First-principles data

According to r2SCAN meta-GGA, the (10-12) surface plane of lanthanum beryllium silicide (LaBeSi) (P6<sub>3</sub>/mmc, No. 194) has a work function Φ of 3.24 eV.
According to r²SCAN+rVV10, Te<sub>8</sub>Se (C2, No. 5) (temperature: 300) has a phonon thermal conductivity along the c axis at 300 K from r2SCAN Boltzmann transport calculations of 1.15 W m-1 K-1.
Measurements on CaWO4 (I41/a) find a density of 6.01 g/cm³ (scheelite). According to r²SCAN0, CaWO4 (I41/a) has a calculated lowest direct bandgap of 6.95 eV and a volumetric mass density of 6.21 g/cc.
According to r2SCAN meta-GGA, the (0001) surface of NaLa3Al6Th4Si6O10 (R3m) has a specific surface energy of 0.49 J/m².
At the r2SCAN meta-GGA level, lithium niobium tungsten oxide (LiNbWO<sub>6</sub>) (R3, No. 146) shows a calculated bandgap energy of 3.36 eV.
According to r²SCAN+rVV10, the (0 1 1) surface plane of Sb<sub>3</sub>O<sub>6</sub>B (P2<sub>1</sub>, No. 4) has a specific surface energy of 0.25 J/m².
According to r²SCAN+U, Rb4PbTiO6 (Amm2) has a bulk modulus of 49 GPa.
According to r2SCAN meta-GGA, AlB2-type ZrB<sub>2</sub> (P6/mmm, No. 191) has an RMS Fermi velocity v<sub>F</sub>,rms of 9.55 10⁵ m/s, a plasma frequency ω<sub>p</sub> along a of 4.61 eV, an ω<sub>p</sub>,b of 4.61 eV and a plasma frequency along the c axis of 4.44 eV.
According to r2SCAN meta-GGA, intermetallic Ca<sub>4</sub>TlPb<sub>3</sub> (I4/mmm, No. 139) has a width of the photon-energy range with indefinite permittivity of 0.00 eV, a chroma √(a*² + b*²) of 23, a lightness L* of 83, a CIE a* of 2, a b* (yellowness/blueness) of 23 and a minimum principal-axis plasma energy ħω_p,min of 3.76 eV.
According to r²SCAN+rVV10, BeIn2S4 (Fd-3m) has a magnetic moment per atom of 0.00 μ_B/atom.
At the Meep, on r²SCAN+rVV10 with the gap of HSE06 level, Bi2O2(TeO3) (Aem2) shows a flat-lens zone efficiency η under 532 nm illumination of 49 %.
According to r²SCAN+U, MgNiPt2O6 (R3) has a volumetric mass density of 8.86 g/cc and an energy above the convex hull of competing phases of 13 meV atom⁻¹.
According to r2SCAN meta-GGA, B2P2O7F2 (P-1) has a static dielectric constant κ of 4.4.
According to r²SCAN+rVV10, bismuth tin telluride (BiSnTe) (P-3m1, No. 164) has an average volume per atom of 32.3 Å3/atom.
According to r²SCAN+rVV10, KNbSe2 (Cm) has a calculated bandgap energy of 0.76 eV.
According to Boltzmann equation in r²SCAN, ordered PtSe<sub>0.5</sub>S<sub>0.5</sub> (P-4m2, No. 115) has a fraction of the phonon thermal conductivity carried by interband tunneling at 300 K (r2SCAN BTE) of 0.05 %, a lattice thermal conductivity anisotropy ratio κ<sub>max</sub>/κ<sub>min</sub> at 300 K (BTE, r2SCAN) of 1.18, a lowest directional κ<sub>L</sub> at 300 K (r2SCAN, phonon BTE) of 43.84 W m-1 K-1, a r2SCAN BTE mode-averaged phonon linewidth normalized by frequency at 300 K of 0.31 % and a directionally averaged lattice contribution to the thermal conductivity at 300 K (DFT, r2SCAN) of 49.0 W m-1 K-1.
According to r²SCAN+rVV10, magnesium palladium oxide (MgPd<sub>3</sub>O<sub>7</sub>) (R-3, No. 148) has a magnetic moment per atom of 0.00 μ_B/atom.
According to r2SCAN meta-GGA, the (0 1 2) surface plane of K<sub>2</sub>GeH<sub>2</sub> (P-1, No. 2) has a specific surface energy of 0.16 J/m².
According to r²SCAN+rVV10, zinc tin oxide (ZnSnO<sub>2</sub>) (Pmn2<sub>1</sub>, No. 31) has a volumetric mass density of 5.67 g/cc, an energy above the convex hull of competing phases of 82 meV atom⁻¹ and a cohesion energy of 4.19 eV atom⁻¹.
According to r2SCAN meta-GGA, silver magnesium gallium sulfide (AgMg<sub>2</sub>GaS<sub>4</sub>) (I-42m, No. 121) has a magnetic moment per atom of 0.00 μ_B/atom.
At the r2SCAN meta-GGA level, intermetallic Pt<sub>3</sub>Ga<sub>2</sub> (R-3m, No. 166) shows a volumetric mass density of 14.37 g/cc, an energy above the convex hull of competing phases of 13 meV atom⁻¹, a cohesion energy of 5.15 eV atom⁻¹ and a N(E<sub>F</sub>) of 0.26 per eV per atom.
According to Boltzmann equation in r²SCAN, with Th's mass set to 115, indium thorium oxide (In<sub>2</sub>ThO<sub>4</sub>) (P4/mmm, No. 123) (temperature: 300, mass of: Th, mass: 115.0) has an orientation-averaged phonon thermal conductivity at 300 K from the Boltzmann transport equation using r²SCAN and a modified mass for one element of 11.99 W m-1 K-1, a lattice thermal conductivity along the most conductive direction at 300 K (BTE, r2SCAN, atomic mass of one element changed) of 13.32 W m-1 K-1, a smallest principal component of the lattice thermal conductivity tensor at 300 K from the Boltzmann transport equation with r²SCAN and a modified mass for one element of 9.32 W m-1 K-1, a κ<sub>lat</sub> anisotropy ratio (max/min) at 300 K from the r2SCAN phonon BTE with mass substitution on a single element of 1.43, a r2SCAN BTE isotope-pure κ<sub>ph</sub> at T = 300 K, averaged over directions, with one element assigned a different mass of 11.99 W m-1 K-1 and a mean phonon Γ/ω at 300 K (r2SCAN BTE, atomic mass of one species altered) of 2.97 %.
According to r2SCAN meta-GGA, the (1 1 2) surface plane of lanthanum zinc tin oxide (La<sub>2</sub>ZnSnO<sub>6</sub>) (P2<sub>1</sub>/c, No. 14) has an ionization energy of 6.05 eV.
According to r2SCAN meta-GGA, lead vanadium oxide (Pb<sub>2</sub>V<sub>3</sub>O<sub>9</sub>) (P-3m1, No. 164) has a shear modulus μ of 106 GPa and an elastic modulus of 272 GPa.